We ran r2SCAN on r2SCAN+rVV10 geometries on a Cl atom (in Cl3HOW; bonded to W; one of 2 alike) of the adsorbed product of the step O-WCl4* + H2O → O-WCl3(OH)* + HCl (earlier: WCl5 binds at O-H and loses Cl as HCl) on hydroxylated α-cristobalite SiO2(101) (single silanols, 4.9 OH/nm²) (surface coverage 0.61 nm⁻²) (remark: the product may have lower forms) and found that its atoms-in-molecules (AIM) charge on Cl in the ground state is -0.47 e, its final-state Bader charge of Cl, including the core-hole charge is 0.13 e and its Bader electron gain ΔN of the adsorbate in response to core ionization (overestimates the transferred charge) is 0.20.
We ran r2SCAN on r2SCAN+rVV10 geometries on a Cl atom (bonded to Si) of intact adsorbed SiCl4 on bare (010) surface of NiSi (space group Pnma, b < a and b < c) (surface coverage 0.89 nm⁻²) (remark: the thin slab distorts; the surface is metastable, as it has a lower form; at best metastable, as a reacted form is lower; a charge-transfer final state, so the main line may lie higher) and found that its final-state Bader charge of Cl, including the core-hole charge is -0.04 e and its Bader electron gain ΔN of the adsorbate in response to core ionization (overestimates the transferred charge) is 0.62.
We ran r2SCAN on r2SCAN+rVV10 geometries on a Cl atom (bonded to Si, and to Ru of the surface; one of 2 alike) of intact adsorbed SiCl4 on bare RuAl(110) (coverage 1.00 per nm²) (remark: at best metastable, as a reacted form is lower) and found that its atoms-in-molecules (AIM) charge on Cl in the ground state is -0.73 e, its final-state Bader charge of Cl, including the core-hole charge is -0.16 e and its Bader electron gain ΔN of the adsorbate in response to core ionization (overestimates the transferred charge) is 0.55.
When a Cl atom (bonded to Si; Cl-Si 2.11 Å) of intact adsorbed SiCl4 on clean monoclinic HfO2(-111) slab (surface coverage 0.76 nm⁻²) is calculated with r2SCAN on r2SCAN+rVV10 geometries (remark: at best metastable, as a reacted form is lower), the atoms-in-molecules (AIM) charge on Cl in the ground state is -0.74 e, the final-state Bader charge of Cl, including the core-hole charge is 0.01 e and the Bader electron gain ΔN of the adsorbate in response to core ionization (overestimates the transferred charge) is 0.14.